DFT results

When a surface Hf atom (bonded to 4 O and 2 F, and to O of the adsorbate; 0.9 Å below the adsorbate-free surface's top heavy atom) beside intact adsorbed MoO2Cl2 on fluorinated monoclinic HfO2(001), with 7.6 bridging F per nm² (coverage 0.95 per nm²) is calculated with HSE06 ΔSCF on r²SCAN+rVV10 geometries (remark: its lab check passed, but had no case like this; one of several forms of this termination; the surface is metastable, as it has a lower form; partly dissociated, with a bond stretched by over 18%; its calibration, in a metal, may not carry over; less sure for a transition metal in a compound), the Hf 4f7/2 binding energy (referenced to the vacuum level of the adsorbate-free surface, calibrated to one measured line) is 22.69 eV.